Computed values

Formula, Space group, Theory, Average Bader charge of K [e], Average Bader charge of Ni [e], Average Bader charge of Br [e]
NiK₄Br₆, "R-3c, #167", r2SCAN+U+rVV10, 0.84, 1.04, -0.74